With DFT-LDA, we obtain for CaAl2La (Fm-3m) an electronic density of states near the Fermi level (within about 0.2 eV) of 0.732 states/eV per atom, a Fermi velocity averaged over the Fermi surface of 4.342 10⁵ m/s, an arithmetic mean of the Voigt and Reuss shear moduli of 33.33 GPa, an aggregate Young's modulus Y (VRH) of 81.98 GPa, a C11 of 70.72 GPa and a C12 of 40.46 GPa.
Calculations on TiHg (P4/nmm) with AM05 (remark: without LO-TO splitting) yield a highest-frequency Γ mode without LO–TO splitting of 251 1/cm.
With GGA-PBEsol, we obtain for Zn2Ga2O5 (R3m) (+3% biaxial strain in the (10-10) plane) a cell volume per atom of 11.2 Å3/atom.
Calculations on InSbTe3 (Cm) with rVV10 yield an electronic density of states near the Fermi level (within about 0.4 eV) of 0.291 states/eV per atom.
Calculations on Bi2CuSr2Li (P-6m2) with GGA-PBEsol yield a bulk elastic modulus of 39 GPa.
Calculations on K2Li4BiSb (Pmm2) (-0.75% uniaxial strain along [001]) with GGA-PBEsol (remark: without LO-TO splitting) yield a highest-frequency Γ mode without LO–TO splitting of 385 1/cm.
With r²SCAN, we obtain for LuScN2 (C2/m) a lowest optical phonon frequency at Γ (imaginary shown as negative) of 108.3 1/cm.
With r²SCAN, we obtain for Ba3ZnO4 (Cmmm) a mass per unit volume of 5.824 g/cm^3, a mean distance to the closest neighbouring atom of 2.429 Å, a lattice constant a of 7.388 Å, a b lattice parameter of 11.99 Å, a unit cell dimension c of 3.484 Å and a mean interatomic distance between barium and its 6 nearest neighbouring atoms of 2.741 Å.
With HSE, we obtain for ordered MoGe0.5Si1.5 (C2) an electronic density of states near the Fermi level (within about 0.2 eV) of 0.095 states/eV per atom.
Calculations on GaZnIr2 (P4/mmm) with r²SCAN yield a formation energy from the elements of -0.39 eV per atom.
With HSE, we obtain for Y3Au2Zn (P4/mmm) an electronic density of states near the Fermi level (within about 0.2 eV) of 0.444 states/eV per atom.
With PET-OMAD-S (machine-learned potential), we obtain for Cd2MgSeTe2 (C2) a cell volume per atom of 28.2 Å3/atom.
Calculations on LiNiRhTa (I-4m2) (using the TaRhNiCu cell parameters) with GGA-PBEsol yield a total magnetic moment per atom of 0.00 μ_B/atom.
Calculations on ordered ZnS0.5Se0.5 (P-4m2) (3 GPa) with HSE yield a lattice constant a of 3.883 Å, a unit cell dimension c of 10.96 Å, a mass per unit volume of 4.857 g/cm^3, a mean distance to the closest neighbouring atom of 2.366 Å, a shortest S–neighbor distance in the first coordination shell of 2.335 Å and a maximum distance from S to its first-shell neighbors of 2.335 Å.
Calculations on InSn2Au (I4/mmm) with r²SCAN yield a mass per unit volume of 9.519 g/cm^3, a mean distance to the closest neighbouring atom of 3.222 Å, a lattice constant a of 4.616 Å, a unit cell dimension c of 8.994 Å and an average Sn-site bond length (12 nearest neighbors) of 3.236 Å.
With GGA-PBEsol, we obtain for CdPb7Te8 (Pmmm) a cell volume per atom of 32.6 Å3/atom.
With optB86b-vdW, we obtain for SiSSe (Ima2) (8 GPa) a cell volume per atom of 20.1 Å3/atom.
Calculations on ZrSnI6 (R-3) with GGA-PBEsol yield a mass per unit volume of 5.223 g/cm^3, a mean distance to the closest neighbouring atom of 2.879 Å, a lattice constant a of 7.323 Å, a unit cell dimension c of 19.95 Å and a mean nearest-neighbour distance of I of 2.842 Å.
Calculations on Na2RbP (R-3m) with r²SCAN yield an electron effective mass of 0.15 mₑ.
Calculations on dizirconium carbide (Zr2C) (P-3m1) with DFT-LDA yield an electronic density of states near the Fermi level (within about 0.2 eV) of 0.710 states/eV per atom and a Fermi velocity averaged over the Fermi surface of 2.861 10⁵ m/s.
Calculations on PbGe5Si2 (Pmm2) with r²SCAN yield a cell volume per atom of 24.0 Å3/atom.
Calculations on WRuN (Imma) with BEEF-vdW yield a formation energy from the elements of 0.19 eV per atom.
With HSE, we obtain for Al3InAsSb3 (Cm) (under biaxial strain of +2% in the (001) plane) a lowest optical phonon frequency at Γ (imaginary shown as negative) of 46.62 1/cm.
With MACE-MPA-0 (machine-learned potential), we obtain for Sc6AlFeO2 (Fm-3m) a bulk elastic modulus of 81 GPa.